Q: What does PBEsol+U+V (U and V by linear response) give for GaVO4 (space group I-4) (element: V)?
A: The largest moment of an atom by PBEsol+U+V is 0.00 μB.